First-principles data

InGaZnO4 in the amorphous state, Ga atom (bonded to 5 O at 1.87 to 1.99 Å), defect-free, melt-quenched sample 2; HSE06 on r2SCAN geometries (remark: such values missed their lab check; a learned potential made the glass); ⁷¹Ga quadrupole coupling C_Q (eQV_zz/h): 10.9 MHz
Ga2O3 in the amorphous state, Ga atom (bonded to 5 O; 3.92 Å from the defect) at interstitial H (charge -1; as H on metal; nearest metals Ga at 1.5 Å, Ga at 2.7 Å, Ga at 2.9 Å, Ga at 3.1 Å and Ga at 3.4 Å); DFT-r2SCAN (remark: such values missed their lab check; a learned potential made the glass; usually not the lowest form at this charge); ⁷¹Ga quadrupole coupling C_Q (eQV_zz/h): -10.2 MHz; η_Q: 0.44